Calculated properties

formula & space group & system & functional & remark & formation enthalpy [eV] \\
\hline
Ge3C & P3m1 & neutral Ge interstitial, 32-atom cell, Ge-rich & DFT (LDA) & doubtful: it includes the strain energy of another functional's geometry & 2.55 \\
Lu2AlGaB8 & Amm2 & neutral B vacancy (site 1 of 5), 24-atom cell, from the pure elements & r2SCAN+SOC & doubtful: it includes the strain energy of another functional's geometry & 2.43 \\
palladium & Fm3̄m & Hᵢ× defect, supercell size: 27 atoms, reference: pure elements & DFT (PBE) & - & -0.10 \\
Ga₅AlP₃As₃ & Pm & Fᵢ× defect, supercell size: 24 atoms, reference: pure elements & DFT (PBE) & doubtful: it includes the strain energy of another functional's geometry & -2.07 \\
CuBiOTe & P4/nmm & neutral Te vacancy, 32-atom cell, from the pure elements & DFT (PBE) & - & 2.06 \\
InGaAl₂O₆ & R3 & Oᵢ× defect, supercell size: 40 atoms, reference: pure elements & MACE-MPA-0 (machine-learned potential) & - & 2.54 \\
W₃S₄Se₂ & P3m1 & Se_S× defect (site 4 of 4), supercell size: 36 atoms, reference: pure elements & rev-vdW-DF2 & - & 0.72 \\
Ga₄Se₃S & P3m1 & V_Ga× defect (site 1 of 4), supercell size: 32 atoms, reference: pure elements & rev-vdW-DF2 & doubtful: it includes the strain energy of another functional's geometry & 2.19 \\
Zr3TiPt4Si4 & Pm & neutral Ti-on-Zr antisite (next to 6 Pt, 5 Si, 2 Ti and 2 Zr), 24-atom cell, from the pure elements & PET-MAD-S 1.6 (machine-learned potential) & - & 0.51 \\
InGaTe2 & P-6m2 & neutral In vacancy, 32-atom cell, from the pure elements & PBE+D4 & doubtful: it includes the strain energy of another functional's geometry & 1.85 \\
tungsten mononitride & P6₃mc & Nᵢ× defect, 36-atom host supercell, W-rich regime & DFT (PBEsol) & - & 1.00 \\
molybdenum phosphide & P3m1 & V_P× defect, 36-atom host supercell, P-rich regime & DFT (PBE) & - & 3.01 \\
TiTaSi₄ & P2₁/m & V_Ti× defect, supercell size: 24 atoms, reference: pure elements & PBE+rVV10L & doubtful: it includes the strain energy of another functional's geometry & 1.85 \\
BiSb₃Te₆ & Cm & V_Te× defect (next to 1 Bi and 2 Sb), supercell size: 30 atoms, reference: pure elements & PET-MAD-S 1.6 (machine-learned potential) & doubtful: it includes the strain energy of another functional's geometry & 1.41 \\
beta-silicon nitride & P6₃/m & V_Si× defect, 28-atom host supercell, N-rich regime & DFT (PBEsol) & - & 8.97 \\
Ge2Si & P3m1 & neutral Ge-on-Si antisite (site 2 of 4), 36-atom cell, Si-rich & DFT (PBEsol) & doubtful & -0.05 \\
BGSe & Pc & V_Se× defect (site 4 of 7), supercell size: 24 atoms, reference: pure elements & DFT (PBEsol) & doubtful & 2.61 \\
hexagonal LiO & P63/mmc & neutral Li vacancy (site 1 of 2), 32-atom cell, Li-rich & DFT (PBEsol) & - & 3.51 \\
Cu3TeS3Cl & R3m & neutral Cu vacancy, 32-atom cell, from the pure elements & DFT (r2SCAN) & - & 0.66 \\
MoGeSi & I4mm & Cᵢ× defect, supercell size: 27 atoms, reference: pure elements & DFT (r2SCAN) & - & 4.15 \\
SnPbSi₂Ge₄ & I4̄ & V_Pb× defect, supercell size: 32 atoms, reference: pure elements & DFT (PBE) & - & 2.02 \\
KLiBi2O6 & R3 & neutral Li-on-Bi antisite (site 2 of 2), 30-atom cell, from the pure elements & PET-OMat-S (machine-learned potential) & - & -0.05 \\
Sn3Si5 & P1 & neutral Si-on-Sn antisite (next to 1 Si and 3 Sn), 32-atom cell, Si-rich & DFT (PBEsol) & - & 0.15 \\
In3GaAs4 & P1 & neutral In vacancy (site 3 of 3), 32-atom cell, from the pure elements & DFT (r2SCAN) & doubtful: it includes the strain energy of another functional's geometry & 3.75 \\
SnSi₃ & P3m1 & V_Si× defect (next to 1 Si and 3 Sn), 36-atom host supercell, Si-rich regime & DFT (PBEsol) & doubtful & 0.76 \\
zinc germanium nitride & P3m1 & Zn_Ge× defect, supercell size: 36 atoms, reference: pure elements & PET-OMat-S (machine-learned potential) & - & 0.56 \\
titanium carbide & R3̄m & V_Ti× defect, biaxially strained by +3% in the (111) plane, supercell of 32 atoms, carbon-rich & DFT (r2SCAN) & - & 7.08 \\
BaSrCd4P4 & C2/m & neutral Cu interstitial, 30-atom cell, from the pure elements & DFT (PBEsol) & - & 1.61 \\
HfZr₂TiO₈ & Cmm2 & V_O× defect (site 2 of 4), supercell size: 24 atoms, reference: pure elements & DFT (PBE) & doubtful: it includes the strain energy of another functional's geometry & 6.36 \\
TiTaW & Imma & V_Ti× defect, supercell size: 36 atoms, reference: pure elements & DFT (PBEsol) & - & 2.70 \\
SnPtS₂Se₂ & P3m1 & Pt_Se× defect (next to 3 Pt), supercell size: 24 atoms, reference: pure elements & rev-vdW-DF2 & - & 1.01 \\
yttrium tantalate & I4̄m2 & V_O× defect (next to 1 Ta and 2 Y), supercell size: 30 atoms, reference: pure elements & MACE-MPA-0 (machine-learned potential) & - & 6.28 \\